DFT results

compound; symmetry; case; theory; remark; result; measured
ordered LuSb0.75P0.25; Pm-3m; Hf at the Lu position (next to 6 Sb), substitution level 1/16; RPBE; doubtful: the k-points may have missed a band edge, or a crossing of bands; computed energy separation between the highest filled and lowest empty states 0.000 eV; -
ordered In0.5Ga0.5P; Pmn21; -; PBE0@PBE; -; computed direct gap Eg,dir 2.514 eV; In0.5Ga0.5P (alloy, F-43m): band gap 1.92 eV (298 K, totally disordered alloy, near 1:1 Ga:In)
B1 CdO; -; -; r²SCAN+D3(BJ); doubtful: the gap is so narrow that the bands may be crossed or inverted; computed direct gap Eg,dir 1.399 eV; smallest direct gap 2.28 eV
ThCr2Si2-type LaCo2P2; -; neutral P-site vacancy, 25-atom supercell, referenced to the pure elements; MACE-MPA-0 (machine-learned potential); -; energy of formation 3.11 eV; -
ordered Sr0.5Ca0.5F2; P4/mmm; -; GGA-PBEsol; -; mean atomic volume 14.6 Å³/atom; -
Fe5CoPd2Ni2; P2/m; neutral Ni on the Pd site, 30 atoms per supercell; GGA-PBE; -; "electronic DOS in a window of about ±0.4 eV centered on the Fermi energy 0.857 states/eV per atom; spin polarization near EF -59.45 %; total spin moment ms of the cell 52.71 Bohr magnetons; maximum atom-resolved spin moment 2.872 Bohr magnetons"; -
B2SbAs; R3m; neutral B-site vacancy (next to 1 As and 3 Sb), 32 atoms per supercell; r2SCAN meta-GGA; -; "avg. 1NN radial relaxation around the defect (+ outward, − inward) -0.051 angstrom; displacement d_max of the most displaced host atom 0.075 angstrom"; -
NbW3; Cmmm; (010) face, thickness t = 9.0 Å; GGA-PBEsol; doubtful; electronic DOS in a window of about ±0.2 eV centered on the Fermi energy 0.669 states/eV per atom; -